According to DFT-HSE06, Os<sub>Zr</sub> in monoclinic zirconia (charge +3, spin 1/2, about C1 symmetry, nucleus: O with 1 Os at 1.84 Å and 2 Zr at 2.33 to 2.34 Å, 1.84 Å from the atom with the most spin) has a ¹⁷O hyperfine coupling (A<sub>xx</sub> + A<sub>yy</sub> + A<sub>zz</sub>)/3 of -8.09 MHz, an anisotropic part b of the ¹⁷O hyperfine interaction (A∥ = a<sub>iso</sub> + 2b) of -18.7 MHz, a ¹⁷O quadrupole coupling constant of -6.05 MHz, a η<sub>EFG</sub> of 0.47, a net unpaired spin inside the atomic Voronoi polyhedron of 0.104 electrons and a N<sub>s</sub>↑ − N<sub>s</sub>↓ in the atom's PAW sphere of 0.002 electrons.
According to DFT-r2SCAN, an O atom (bonded to 4 Ga; 3.87 Å from the defect) at an O vacancy (charge +2; the missing O was bonded to 3 Ga; nearest metals Ga at 1.6 Å, Ga at 2.1 Å, Ga at 2.2 Å, Ga at 3.1 Å and Ga at 3.3 Å) in am-Ga<sub>2</sub>O<sub>3</sub> (remark: not checked against measurements; a learned potential made the glass; includes a lasting rearrangement of the glass; without the cell's charged background, about 0.2 eV higher per unit of positive charge; with the core hole its sign may differ) has an O 1s BE shift (initial state only) vs. mean O BE of the defect-free film of 0.32 eV and an O 1s binding energy shift in the initial-state approximation, relative to the same atom without the defect of -0.34 eV.
At the PBEsol on HSE06 geometries level, the V<sub>O</sub>–Mg<sub>Ti</sub> pair in rutile titanium dioxide (space group P4<sub>2</sub>/mnm) (charge -1, spin 1/2, about C1 symmetry, nucleus: O with 3 Ti at 1.88 to 2.04 Å, 2.04 Å from the atom with the most spin, mean of 2 alike) shows a ¹⁷O hyperfine coupling (A<sub>xx</sub> + A<sub>yy</sub> + A<sub>zz</sub>)/3 of 3.46 MHz, an anisotropic part b of the ¹⁷O hyperfine interaction (A∥ = a<sub>iso</sub> + 2b) of -1.63 MHz and a net unpaired spin inside the atomic Voronoi polyhedron of 0.010 electrons.
At the r2SCAN ΔSCF on HSE06 geometries level, an O atom (bonded to 3 Hf at 2.01 to 2.14 Å; 2.9 Å from the defect's centre; 2.4 Å into the amorphous HfO2 from the interface) at an O vacancy with added 2 H (charge 0; 0.6 Å into the amorphous HfO2 from the interface) in a stack of HfO<sub>2</sub> on SiO<sub>2</sub> (both amorphous) (remark: atoms' shifts narrowly missed their lab check; one small model of the interface; includes a wider rearrangement of the stack) shows an O 1s core-level shift relative to the same atom in the defect-free structure of -0.15 eV.
According to rev-vdW-DF2, the surface reaction CH<sub>3</sub>NH<sub>2</sub>* → CH<sub>3</sub>NH* + H* over η2-CuAl(001) (Al/Cu termination, b < c < a setting) (remark: this method missed its lab check) has an activation barrier relative to the adsorbed reactant of 0.99 eV and a transition-state energy relative to the gas-phase reactant of -0.36 eV.
At the DD-PBE0 on HSE06 geometries level, the Zn<sub>Ga</sub>–Mg<sub>Ga</sub> pair in zinc-blende gallium phosphide (charge -1, spin 1/2, about Cs symmetry, nucleus: P with 3 Ga at 2.33 to 2.35 Å and 1 Mg at 2.48 Å, 4.05 Å from the atom with the most spin) (remark: probably depends on the cell's size; the isotropic part lacks core polarization) shows a ³¹P Fermi contact hyperfine constant of 19.5 MHz and a dipolar ³¹P hyperfine coupling T (A∥ = A<sub>iso</sub> + 2T) of 20.0 MHz.
According to DFT-r2SCAN, a Ga atom (bonded to 4 O; 3.74 Å from the defect) at an O vacancy (charge 0; the missing O was bonded to 2 In and 2 Zn; nearest metals Zn at 1.4 Å, Zn at 1.5 Å, In at 2.4 Å, In at 2.6 Å and Zn at 3.6 Å) in amorphous In-Ga-Zn oxide (In:Ga:Zn = 3:1:1) (remark: not checked against measurements; a learned potential made the glass; with the core hole its sign may differ) has a Ga 1s BE shift (initial state only) vs. mean Ga BE of the defect-free film of 0.17 eV and a Ga 1s binding energy shift in the initial-state approximation, relative to the same atom without the defect of -0.03 eV.
According to PBEsol on r2SCAN geometries, interstitial Cl (2.3 Å into the monoclinic ZrO2(010) from the electrode's outer plane; nearest its centre are Cl at 0.0 Å, O at 2.4 Å and Ti at 2.5 Å) in a stack of monoclinic ZrO2(010) between TiN(001) electrodes with 5.5 more O per nm² (remark: atoms' shifts narrowly missed their lab check; one small model of the interface) has a defect-induced O 1s core-level binding-energy shift without final-state effects, for an individual atom 2.4 Å from the defect centre of -0.03 eV, a defect-induced Ti 2p core-level binding-energy shift without final-state effects, for an individual atom 2.5 Å from the defect centre of 0.11 eV, a defect-induced Zr 3d core-level binding-energy shift without final-state effects, for an individual atom 2.6 Å from the defect centre of 0.11 eV, a defect-induced O 1s core-level binding-energy shift without final-state effects, for an individual atom 2.6 Å from the defect centre of -0.21 eV, a defect-induced Zr 3d core-level binding-energy shift without final-state effects, for an individual atom 2.7 Å from the defect centre of -0.08 eV and a defect-induced O 1s core-level binding-energy shift without final-state effects, for an individual atom 2.8 Å from the defect centre of -0.05 eV.